DFT results

Compound  Space group  Theory  Lattice constant a [Å]  Lattice constant c [Å]  Density [g/cm³]  Mean distance to the nearest neighbour [Å]
Pb₄CdTe₅  I4/m  HSE  10.15  6.471  7.873  3.121